First-principles data

[r²SCAN ΔSCF] Si-I, Ga–Na complex (Ga_Si–Na_i), charge 0, atom: Na with 1 Ga at 2.50 Å and 9 Si at 2.53 to 2.79 Å, part of the defect (remark: such values missed their lab check, which had only other elements; one k-point can split like atoms by about 0.3 eV): Na 1s core-level binding energy shift relative to interstitial Na in charge state +1 = -0.51 eV, initial-state Na 1s binding-energy shift with respect to the Na interstitial with charge +1 = -0.53 eV, final-state screening term in ΔEB(Na 1s) relative to Na_i(q = +1) = 0.02 eV